{"compound": "ordered Si0.5Ge0.5O2", "space_group": "C2/c", "method": "MACE-MPA-0 (machine-learned potential)", "volume [Å³ per atom]": 13}
{"compound": "SrO4Br2", "space_group": "Ccce", "method": "MACE-MPA-0+D3(BJ) (machine-learned potential)", "volume [Å³ per atom]": 19}
{"compound": "MgZrRhZn", "space_group": "F-43m", "method": "PET-OMat-S (machine-learned potential)", "volume [Å³ per atom]": 17}
{"compound": "ZrTi2TaN4", "space_group": "R3m", "method": "DFT-PBEsol", "volume [Å³ per atom]": 10}
{"compound": "ordered In0.25Ga0.25Sc0.5N", "space_group": "R3m", "method": "DFT (LDA)", "volume [Å³ per atom]": 13}
{"compound": "WNbMo3", "space_group": "R3m", "method": "MACE-MPA-0 (machine-learned potential)", "volume [Å³ per atom]": 16}
{"compound": "zinc blende Sn0.5Ge0.5", "system": "at 1 GPa", "method": "PET-OMAD-S (machine-learned potential)", "volume [Å³ per atom]": 28}
{"compound": "Ca2Sc2O5", "space_group": "P4/mmm", "method": "DFT-PBEsol", "volume [Å³ per atom]": 13}